DFT results

- CAN-SiO<sub>2</sub> with 2 bridging CF<sub>2</sub> groups: the DFT code (rVV10) static permittivity 3.49, binding of H2O 32.5 kJ/mol, density 1.94 g/cm³
- TON-type SiO2 with 3 CH2 bridges: PBE perturbation theory for the electronic part and Born charges, with r2SCAN-D4 force constants static permittivity 3.63